First-principles data

compound; symmetry; system; theory; remark; result; experiment
gas-phase abstraction Al(CH3CH(CH3)O)(CH3)2 + OH → Al(CH3CH(CH3)O)(CH2)(CH3) + H2O; -; -; r2SCAN-D4//ωB97X-D3(BJ); -; reaction enthalpy ΔHr (298 K) -81.0 kJ mol⁻¹; -
F migration at Rh(111) (toward the bulk); -; 1.8 F atoms/nm², from its most stable site on the surface to that 2.15 to 4.3 Å deep; r2SCAN+rVV10 on rescaled rev-vdW-DF2 geometries; "not checked against measurements; the slab may have a lower magnetic state; the saddle leads to a state with a displaced host atom"; ZPE-uncorrected overall barrier 6.99 eV; -
CO/a-InGaZnO4 with 6.9 surface OH groups per nm²; -; molecular adsorption, coverage 0.86 nm⁻²; HSE06-D3//r2SCAN+rVV10; "not checked against measurements; one small patch, and a learned potential made the glass; the surface is metastable, as it has a lower form; at best metastable, as a reacted form is lower in r2SCAN+rVV10; a bond of the surface opens"; energy of adsorption, negative when adsorption is favorable -0.45 eV; -
wurtzite AlN; -; Ge incorporated on the N sublattice (Ge_N), charge +2, spin 3/2, about C3v symmetry, nucleus: Al with 4 N at 1.85 to 1.94 Å and 1 Al at 2.61 Å, 4.63 Å from the atom with the most spin, mean of 3 alike; PBEsol on HSE06 geometries; the sign means little, as η is near 1; ²⁷Al CQ -7.58 MHz; -
gaseous N,N'-diisopropyl-N'',N''-dimethylguanidine (Hguan); -; N atom (bonded to H and 2 C), free molecule; PBEsol ΔSCF on r2SCAN+rVV10 geometries; -; "EB(N 1s) (E_vac = 0, calibrated to one experimental line) 404.69 eV; XPS chemical shift of N 1s vs. N bonded to 3 H in NH3(g) -0.83 eV"; -
potarite (HgPd); P4/mmm; -; PBEsol; -; "unit cell dimension a 3.013 angstrom; lattice constant c 3.734 angstrom"; a = 3.02, c = 3.706 Å (potarite, tetragonal)
Li + Tc system (two neutral atoms in free space); -; most stable electronic state found within the spin-unrestricted approach; scalar-relativistic r2SCAN; -; "⟨S²⟩ at 0.1 Å 2.00; ⟨S²⟩ at 0.125 Å 2.00; ⟨S²⟩ at 0.15 Å 2.00; ⟨S²⟩ at 0.2 Å 2.00; ⟨S²⟩ at 0.25 Å 2.00; ⟨S²⟩ at 0.3 Å 2.00"; -
α-cristobalite SiO2(101) with 4.9 single silanols per nm²; -; "reaction O-GaEt2* + H2O → O-GaEt(OH)* + C2H6 (co-reactant's ligand exchange; following O-H* + GaEt3 → O-GaEt2* + C2H6; the grafted Ga is bonded to one O and one OH of the surface), 1.63 nm² cell"; transition-state theory on RPBE//r2SCAN+rVV10; r2SCAN+rVV10 missed its lab check on barriers; "log10 k (s⁻¹) for barrier crossing from the adsorbed state, 300 °C 2.4; log10 k (s⁻¹) for barrier crossing from the adsorbed state, 400 °C 3.7"; -
SiF3 on Mo(321); -; -; rev-vdW-DF2; this method missed its lab check; E_f [HF(g)/SiH4(g)/H2(g) reference] -5.32 eV; -
Al-terminated CsCl-type NiAl(100) with one adsorbed Ni atom per cell; -; 131 Å² surface cell; r2SCAN; -; "average Al-Ni bonding distance, added atoms to substrate atoms 2.34 angstrom; avg. Ni-Ni bond length (added atom to substrate) 2.84 angstrom"; -
Cl/Si(001)-(2×1); -; "reaction SiH4(g) + Cl* → H* + SiH3Cl(g) (exchange with a surface group; the two bonds swap partners) at a surface Ge atom next to Si, 2.36 nm² simulation cell"; r2SCAN+rVV10; "not checked against measurements; includes a rearrangement after desorption; other bonds change too"; energetic span of the reaction path, desorption included (largest rise from any state to a later one) 1.36 eV; -
bare copper(111); -; "reaction CH3O3S* + H2O → MeSO3H + OH* at a full inhibitor layer of methanesulfonic acid (bound by MeSO3H → CH3SO3* + ½ H2; 5.4 per nm²), 1.48 nm² periodic slab model"; RPBE//r2SCAN+rVV10; "r2SCAN+rVV10 missed its lab check on layers' densities and losses; includes a rearrangement of the surface; other bonds change too"; activation energy from the adsorbed state -0.09 eV; -
gaseous (tert-butylimido)tris(diethylamido)tantalum (Ta(NtBu)(NEt2)3); -; C atom (bonded to N and 3 C), free molecule; HSE06 ΔSCF on r2SCAN+rVV10 geometries; its lab check passed, but lacked some of these elements; "EB(C 1s) (E_vac = 0, calibrated to one experimental line) 290.89 eV; XPS chemical shift of C 1s vs. C bonded to 4 H in CH4(g) 0.05 eV"; -
gaseous SnCl3(OMe)⁺; -; doublet, cation of: trichloro(methoxo)tin; ωB97X-D3(BJ); -; "highest Hirshfeld-partitioned spin population at a single Cl center 0.01; Hirshfeld spin population on the methoxy ligand 0.98"; -
the gas-phase dissociative ionization e⁻ + MoF2Cl3 → MoFCl3⁺ + F + 2 e⁻; -; -; ωB97M-V//ωB97X-D3(BJ); not checked against measurements; thermochemical threshold at 0 K 12.52 eV; -
LaF3(0001); -; reaction La(OH)* + 2 F* → La vacancy + LaF2(OH)(g) at a top La atom (originally bonded to 9 F), in-plane supercell area: 1.33 nm2; r2SCAN+rVV10; not checked against measurements; desorption energy of the volatile etch product 6.39 eV; -
wurtzite BeO; P63mc; Li on Be's site; HSE06; "a lower state may be missing; not checked against measurements"; emission bandwidth at 300 K for electron capture by a center of charge 0 0.91 eV; -
amorphous HfO2 with 6.7 OH per nm²; -; "reaction Si(nPr)(OMe)3 → Si(nPr)(OMe)2* + OMe* (with further changes of bonds; Si(nPr)(OMe)3 = trimethoxy(propyl)silane), 1.19 nm² cell, gas at 10 Pa"; transition-state theory on ωB97M-V//r2SCAN+rVV10; "r2SCAN+rVV10 missed its lab check on sticking probabilities; a lower path may exist; one patch of a glass that a learned potential made; other bonds change too; the product can fall back, so it assumes a further step that takes 1 s; with estimated vibrations"; "log10(r_net / s⁻¹) per site at 150 °C, competing reactions neglected -0.4; log10(r_net / s⁻¹) per site at 250 °C, competing reactions neglected -0.4; log10(r_net / s⁻¹) per site at 350 °C, competing reactions neglected -3.3; log10(r_net / s⁻¹) per site at 450 °C, competing reactions neglected -5.5"; -
bare Ru(0001); -; "HfCl4 adsorbed on a full inhibitor layer of hexafluoroacetylacetone (enol) (bound by Hhfac → C5HO2F6* + ½ H2; 2.5 per nm²), 1.57 nm² cell, gas at 10 Pa"; transition-state theory on rev-vdW-DF2//r2SCAN+rVV10; "not checked against measurements; with estimated vibrations"; log10 θeq of the intact molecule at 250 °C, neglecting reactions -10.5; -
CH3CH2CH3* → CH3CH2CH2* + H* on N/Ti-terminated TiN(100); -; -; harmonic transition-state theory on optB88-vdW//rev-vdW-DF2; the same calculation in rev-vdW-DF2 missed its lab check on barriers; "log10 of the forward rate coefficient in s⁻¹ at 200 °C -3.4; log10 of the forward rate coefficient in s⁻¹ at 300 °C -0.8; log10 of the forward rate coefficient in s⁻¹ at 400 °C 1.1; log10(k_rev/s⁻¹) at 300 °C, per site at unit coverages 7.4; base-10 logarithm of the reactive sticking coefficient at 300 °C -12.5"; -
gas-phase reaction SnH2(thf) → SnH2 + THF; -; thf: tetrahydrofuran; a collision-limit estimate on ωB97M(2)//PBE0-D3(BJ); not checked against measurements; "upper bound on log10(k∞/s⁻¹) at 200 °C 8.7; upper bound on log10(k∞/s⁻¹) at 300 °C 10.0; upper bound on log10(k∞/s⁻¹) at 400 °C 11.0"; -
diamond cubic Si; -; interstitial Mg (Mg_i), most stable geometry for each charge state; HSE06; unreliable, as a carrier is only weakly bound; ΔE^f (q = 0, hydrostatic, ΔV/V0 = +1.5%) -93 meV; -
HfBr4 adsorbed on β-Si3N4(0001) with 6.0 NH2 and 6.0 NH per nm²; -; coverage 0.67 per nm², intact; ωB97M-V//r2SCAN+rVV10; not checked against measurements; energy of adsorption, negative when adsorption is favorable -1.37 eV; -
gas-phase reaction InH2Ph → InH2 + Ph; -; -; ωB97M(2)//PBE0-D3(BJ); not checked against measurements; reaction enthalpy for bond cleavage at 298 K 320.9 kJ mol⁻¹; -
rutile TiO2 codoped with 1 Mg_Ti and 2 Sb_Ti per 8 f.u.; -; stress-free orthorhombic cell (Imm2), most stable ordering examined; r2SCAN+rVV10; not checked against measurements; "effective co-ordination number of antimony 6; largest deviation of Sb from its ideal lattice site 0.01 angstrom; average Mg–ligand bond length 2.049 angstrom; minimum first-shell bond length R_min of Mg 2.041 angstrom; effective co-ordination number of magnesium 6; largest deviation of Mg from its ideal lattice site 0.01 angstrom"; -
gaseous Te(CF3)Cl; -; name: chloro(trifluoromethyl)tellurium; binary-encounter-Bethe (BEB) theory on Hartree-Fock orbitals with an ωB97M-V threshold; not checked against measurements; "σ_max (total electron-impact ionization) 11.2 Å²; incident electron energy at maximum ionization cross section 83 eV"; -
the transition state of the gas-phase ligand exchange Ir(acac)(CO)2 + SiH(CH3)3 → IrH(CO)2 + Si(CH3)3(OC(CH3)(CHC(CH3)(O))); -; "singlet path, step 1 of 2; acac: acetylacetonate"; ωB97X-D3(BJ); -; "imaginary frequency magnitude 147 1/cm; length of the additional Ir-Si bond between the two reactants 2.76 angstrom; Mayer bond order of the additional Ir–Si bond between the two reactants 0.25; Hirshfeld fragment charge (first reactant) -0.06 e"; -
formation of the CO⁺/Ru(CO)2(NH3)⁻ ion pair in electron collisions with free Ru(CO)3(NH3) molecules; -; -; ωB97M-V//ωB97X-D3(BJ); not checked against measurements; thermochemical threshold at 0 K 15.30 eV; -
the gas-phase reaction AlH2(dmap) → AlH2(CH3N(CH2)CH3) + CH3CHO; -; dmap: 1-dimethylamino-2-propoxide; PBE0-D3(BJ); not checked against measurements; "heat of reaction, ΔH, at 298 K 253.0 kJ mol⁻¹; reaction entropy ΔS at T = 298 K and p = 1 bar 196 J/(mol K)"; -
gas-phase electron-impact dissociative ionization SnH3 + e⁻ → SnH2⁺ (weakly bound complex) + H + 2e⁻; -; -; PBE0-D3(BJ)//ωB97X-D3(BJ); not checked against measurements; thermochemical threshold at 0 K 9.78 eV; -
carbon-doped tetragonal-phase HfO2 (P42/nmc), doping level 6.25% of cation sites; -; 0 GPa, Hf30C2O64 quasirandom supercell, single configuration; PBEsol; "the same calculation in r2SCAN+rVV10 missed its lab check; the tetragonal cell is distorted, and is tetragonal only on average"; ΔE vs. Pca2_1 26.1 meV per formula unit; -
reaction AlH3(N(CH3)3)(g) + IrF6(g) → Ir(s) + AlF3(g) + N(CH3)3(g) + 3 HF(g); -; -; r2SCAN+rVV10//rev-vdW-DF2; this method missed its lab check, putting depositions too far uphill; "electronic contribution to the reaction energy -9.66 eV; free energy change of the reaction at 200 °C, 1 bar of each gas -11.61 eV; free energy change of the reaction at 300 °C, 1 bar of each gas -12.03 eV; free energy change of the reaction at 400 °C, 1 bar of each gas -12.46 eV"; -